Calculated properties

Formula & System & Theory & Remark & net Hf gain per ALD cycle at a substrate temperature of 400 °C [atoms/nm²] & net Si gain per ALD cycle at a substrate temperature of 400 °C [atoms/nm²] \\
\hline
thermal atomic layer deposition of HfSi on Si-terminated HfSi(210) (cell setting b < c < a) using Hf(N(CH$_3$)$_2$)4 followed by SiHCl$_3$ and then H$_2$ & doses: 10 Pa for 2 s then 100 Pa for 10 s then 100 Pa for 10 s, with 5 s purges & a mean-field microkinetic model on rev-vdW-DF2 (worse than guessing on published processes) & this model missed its lab check; growth from the precursor alone may be false; the model has no sink for the precursor's carbon, so any that stays limits growth; some by-products' volatility is assumed; whether it grows is reversed if a metal atom can join or leave the film with one halogen; saturation is unsure, as dense layers rebuild the surface; self-limited growth, off the film's composition; the amount may depend on the film's assumed reach & 4.4 & 2.9 \\